Simulation summary

Formula & Symmetry & Functional & Result & experiment \\
\hline
palladium aluminate (PdAl$_{2}$O$_{4}$) & P2/m, #10 & r2SCAN+rVV10 & magnetic moment 0.00 μB/atom & - \\
4H-SiC & P63mc & HSE & calculated band gap 3.14 eV & band gap = 3.3 eV (4H, approximate) \\
Ru$_{4}$B & P6$_{3}$/mmc, #194 & r²SCAN & formation energy 0.09 eV/atom & - \\
Fe$_{4}$Rh$_{3}$Pd & P4/mmm, #123 & r²SCAN & largest atomic moment 3.41 μB; size of the spin polarisation at Fermi level 83 %; lead of parallel spins over the best other order 21 meV per magnetic atom & - \\